Calculated properties

At the RPBE at r2SCAN's lattice level, C on Al's site in alpha-Al2O3 (R-3c) (charge +1, C3 symmetry, local vibrational mode: the highest of 2, 2-fold degenerate) (remark: its lab check passed, but had no case like this) shows a harmonic wavenumber of 1375 1/cm.
At the HSE06 on r2SCAN geometries level, an O atom (bonded to 1 In, 1 Ga and 2 Zn at 1.85 to 2.63 Å) in amorphous In-Ga-Zn oxide (In:Ga:Zn = 1:3:6) (defect-free, quenched sample 2) (remark: such values missed their lab check; a learned potential made the glass) shows a ¹⁷O quadrupole coupling constant (C_Q) of 3.00 MHz.
According to B2GP-PLYP-D3(BJ)//ωB97X-D3(BJ), the electron-induced dipolar dissociation of gaseous TaF(NH<sub>2</sub>) into TaF⁺ and NH<sub>2</sub>⁻ (remark: not checked against measurements; a ground state's spin is unsure; spin-contaminated) has a 0 K thermochemical threshold energy of 11.49 eV.
According to PBE0-D3(BJ) on r2SCAN+rVV10 geometries, one N2 molecule in amorphous-phase Si<sub>4</sub>O<sub>5</sub>N<sub>2</sub> (at one cell's lowest site, centred 2.83 Å from the nearest atom of the undisturbed glass, closest contact N to O 2.75 Å) (remark: not checked against measurements; a learned potential made the glass) has an energy of solution from the gas phase (negative if energetically favourable) of -0.07 eV.
According to ωB97M-V/SMD//B3LYP-D4, the aqueous cleavage of the Hf-O bond of Hf(OH)3-OAl(OH)2(H2O) (a cluster model of doped or mixed HfO2) by HCl (3 further explicit waters, etchant at 1 mol/L, its parts already together, a path on which the metal first binds the new group) (remark: this method missed its lab check; the change with temperature is unreliable; the metal has fewer neighbors than in many solids, so may react far more easily than its film; the metal may hold too few waters; ωB97M-V's barriers on metals are below measured ones; forms with a further bridge, which can be much lower, were left out) has a maximum Gibbs energy rise from the reactants or any minimum to a later transition state at 80 °C of 58.7 kJ/mol and a log₁₀(k<sub>TST</sub>/s⁻¹) per bond (80 °C, [preassociated etchant] = 1 M) of 4.2.
At the ωB97M-V/SMD//B3LYP-D4 level, Ge-Ge bond cleavage in GeH<sub>2</sub>(GeH<sub>3</sub>)-GeH<sub>3</sub> (a cluster model of germanium) by OH⁻ in aqueous solution (3 further explicit waters, etchant at 1 mol/L, direct path with no adduct) (remark: this method missed its lab check; the vibrations don't confirm a saddle) shows an electronic energy of the first transition state relative to the separated reactants (Ge-O forms, Ge-Ge breaks and H transfer) of 25.9 kJ/mol.
According to LAK on r2SCAN geometries, a Zn atom (bonded to 4 O; 2.49 Å from the defect) at interstitial H (charge +1; as a hydroxyl; nearest metals Zn at 2.5 Å, Zn at 2.5 Å, Zn at 2.7 Å, Zn at 2.9 Å and Zn at 3.2 Å) in amorphous Ga-Zn oxide (Ga:Zn = 1:2) (remark: such values missed their lab check; a learned potential made the glass; includes a lasting rearrangement of the glass) has a C_Q (e²qQ/h) of ⁶⁷Zn of -30.9 MHz.
At the HSE06-D3//r2SCAN+rVV10 level, W(NtBu)2(NMe2)2 adsorbed on α-cristobalite SiO2(101) with 4.9 Si-CH3 per nm² (coverage 0.61 per nm², intact) (remark: not checked against measurements) shows a ΔE<sub>ads</sub> (negative means binding) of -0.72 eV.
At the r2SCAN+rVV10 level, a surface Si atom (bonded to 3 Co and 3 Si, and to Al of the adsorbate; 0.1 Å below the adsorbate-free surface's top heavy atom) beside intact adsorbed AlMe3 on (111)-oriented CoSi<sub>2</sub> with a bare surface ending in the atomic planes Si, Co, Si (coverage 0.91 per nm²) (remark: at best metastable, as a reacted form is lower) shows a shortest Si–Co bond of 2.22 Å, a largest bonded Si–Co distance of 2.28 Å, a min. Si-Si bond distance of 2.55 Å, an upper end of the Si–Si bond-length range of 2.56 Å and a r(Si_surf–Al_ads) of 2.54 Å.
At the rev-vdW-DF2 level, the surface reaction Al(iPr-amd)(CH<sub>3</sub>)<sub>2</sub>(ads) → Al(CH<sub>3</sub>)<sub>2</sub>(ads) + iPr-amd(ads) on CoAl(110) (Al/Co termination) (iPr-amd: N,N'-diisopropylacetamidinate) shows an Al-N bond length in the transition state (breaking bond) of 2.94 Å, a magnitude of the TS imaginary frequency with the slab atoms held fixed of 46 1/cm, a net charge on the adsorbate at the saddle point (Bader partitioning) of -0.24 e and a zero-point energy correction to the forward activation energy of -0.02 eV.
According to HSE06 on r2SCAN geometries, an O atom (bonded to 1 In, 1 Ga and 1 Zn; 3.01 Å from the defect) at an O vacancy holding two H (charge 0; as two H on metals; the missing O was bonded to 2 Ga and 2 Zn; nearest metals Ga at 1.8 Å, Zn at 2.1 Å, Ga at 2.7 Å, Zn at 2.7 Å and Zn at 3.6 Å) in low-density a-InGaZnO<sub>4</sub> (ρ = 5.24 g/cm³) (remark: such values missed their lab check; a learned potential made the glass; includes a lasting rearrangement of the glass; the sign means little, as η is near 1) has a ¹⁷O quadrupole coupling constant (C_Q) of 4.29 MHz.
At the rev-vdW-DF2 level, SiHCl<sub>2</sub>(ads) on TiSi<sub>2</sub>(111) (C54 phase, Si termination) with a precoverage of 8.8 Si/nm² (1.36 nm² cell) shows a minimum Si(ads)-Si(surf) bond distance of 2.33 Å, a maximum Cl-Si bond length within the adsorbate of 2.07 Å and an intra-adsorbate Si–H bond length of 1.49 Å.
According to LC-ωPBE-D3(BJ)/SMD//B3LYP-D4 with no outer waters, the coordination change in water from six-coordinate octahedral [SnCl<sub>2</sub>(OH)<sub>2</sub>(H<sub>2</sub>O)<sub>2</sub>] to five-coordinate trigonal bipyramidal [SnCl<sub>2</sub>(OH)<sub>2</sub>(H<sub>2</sub>O)] (both in the singlet state) (balanced by liquid water) (remark: not checked against measurements) has a standard Gibbs energy difference (products − reactants) at 25 °C of 5.2 kJ/mol.
According to RPBE on rescaled r2SCAN geometries, a freestanding 1.75-nm-thick (110)-oriented thin film of Au (#225) (12 atomic layers, 300 K, current along [001]) (remark: not checked against measurements) has a ballistic conductance per unit width G/W of 16.4 G₀/nm, a conductance per unit cross-section in the ballistic limit of 0.715 ×10¹⁵ S/m², a ballistic conductance per unit area normalised by its bulk value of 0.853 and a bulk-normalized conductivity (CRTA, same τ as bulk) of 0.699.
At the ωB97M-V//ωB97X-D3(BJ) level, gaseous SnH(OMe)2 (name: hydridodimethoxotin) shows a Sn(5p) character of the hole left by vertical ionisation of 37 %, an O(2p) character of the hole left by vertical ionisation of 26 %, a Sn(5s) character of the hole left by vertical ionisation of 20 %, a H(1s) character of the hole left by vertical ionisation of 12 %, an ionized-orbital character not attributable to occupied free-atom shells (vertical ionization) of 4 % and a √⟨r²⟩ of the orbital emptied upon vertical ionization of 1.9 Å.
At the binary-encounter-Bethe (BEB) theory on Hartree-Fock orbitals with an ωB97M-V threshold level, gaseous IO2 (name: iodine dioxide) (remark: not checked against measurements; its ionization threshold is unsure) shows a k<sub>iz</sub> (Maxwellian, T<sub>e</sub> = 2 eV) of 9.1e-17 m³/s, a k<sub>iz</sub> (Maxwellian, T<sub>e</sub> = 3 eV) of 8.7e-16 m³/s, a k<sub>iz</sub> (Maxwellian, T<sub>e</sub> = 5 eV) of 6.6e-15 m³/s and a k<sub>iz</sub> (Maxwellian, T<sub>e</sub> = 10 eV) of 3.9e-14 m³/s.